Simulation summary

The band of the bend of OH bonded to Si (mixed with the Si-O stretch of OH bonded to Si; motion of the slab's own bonds; one mode per cell) on silylated amorphous SiO2 at coverages of 2.1 nm⁻² for OSi(CH3)3 and 2.1 nm⁻² for OH (supercell cross-section 1.5 nm²) was studied in PBEsol (remark: not checked against measurements; one small patch, and a learned potential made the glass), where its IIR per cell (E ⊥ surface) equals 0.3 km/mol.